Calculated properties

Calculations on Sc$_4$PN$_3$ (Pm$\bar{3}$m, no. 221) with PET-OMat-S (machine-learned potential) yield a ΔE$_f$ of -1.51 eV/atom.

Calculations on the (010) surface of CrRh$_2$ (Cmcm, no. 63) (20.5 Å thick) with HSE (remark: doubtful: it includes the strain energy of another functional's geometry) yield a surface energy of 3.07 J m-2.